First-principles data

According to DFT (r2SCAN), a neutral Nb vacancy (V_Nb) in Ta2NbSb (space group P42/mmc) (periodic cell with 32 atoms) has an average DOS within approximately ±0.4 eV of the Fermi level of 0.561 states/eV per atom.

Measurements on undoped GeSe2 (amorphous) find an optical gap of 2.2 eV (optical absorption). According to DFT (PBEsol), Pd substituting for Ge in GeSe2 (space group I-42d) (1 in 16) (remark: doubtful) has a calculated maximum gap around the Fermi energy of 0.405 eV.

According to DFT (r2SCAN), an In-on-Cu substitution (In_Cu) in AuCu I (1 of 16 replaced) has a substitution energy of -0.06 eV.

At the DFT (r2SCAN) level, a vanadium-on-Ti substitution in A15 Ti3Pd (1 of 24 replaced) shows an average DOS within approximately ±0.4 eV of the Fermi level of 1.202 states/eV per atom.

According to PET-OMat-S (machine-learned potential), ordered CoGe0.2Si0.8 (space group P4/m) has a lowest Γ-point phonon frequency excluding acoustic modes (imaginary reported as negative) of 60.70 1/cm.

At the DFT (r2SCAN) level, a neutral Al interstitial (Al_i) in YGa6AlN8 (space group P-42m) (periodic cell with 32 atoms) shows a largest on-site spin moment of 0.164 Bohr magnetons.

According to HSE12, the (11-20) surface plane of BeCdZnTe3 (space group P3m1) (4.3 Å thick) has an IP of 6.22 eV.

According to DFT (r2SCAN), a C-on-N substitution (C_N) in Ti4ZnInN2 (space group P-6m2) (1 of 8 replaced) has an average DOS within approximately ±0.4 eV of the Fermi level of 0.437 states/eV per atom.